compound & symmetry & theory & remark & formation enthalpy [eV atom⁻¹] \\
\hline
Li$_{2}$AlGaTe$_{2}$Se$_{2}$ & P1, triclinic & MS1 & doubtful: it includes the strain energy of another functional's geometry & -0.89 \\
CaZr$_{2}$TeO$_{8}$ & Cmmm, orthorhombic & GGA-PBEsol & - & -2.63 \\
CuSbSF$_{2}$ & Cmcm, orthorhombic & GGA-PBEsol & - & -1.24 \\
KAgO$_{2}$ & Cmcm, orthorhombic & AM05 & - & -0.72 \\
Hg$_{4}$Sr$_{3}$ZnO$_{8}$ & R$\bar{3}$m, rhombohedral & LDA & doubtful: it includes the strain energy of another functional's geometry & -1.71 \\
TiS3 & P21/m & r2SCAN+D3(BJ) & - & -1.24 \\
V$_{5}$Se$_{2}$S$_{2}$ & C2/m, monoclinic & r²SCAN & - & -0.90 \\
AuAsTe & P21/c & TM & - & 0.07 \\
Rh$_{3}$CoGa$_{4}$ & P4/mmm, tetragonal & PET-OMat-S (machine-learned potential) & - & -0.56 \\
Zr$_{2}$TiPd$_{4}$Sb$_{4}$ & I$\bar{4}$2m, tetragonal & GGA-PBEsol & - & -0.71 \\
Zn$_{4}$Cd$_{2}$SnO$_{8}$ & I4/mmm, tetragonal & SevenNet-l3i5 (machine-learned potential) & - & -1.20 \\
Fe$_{2}$CoPd$_{3}$Ni$_{2}$ & R3m, rhombohedral & MACE-MPA-0 (machine-learned potential) & - & 0.06 \\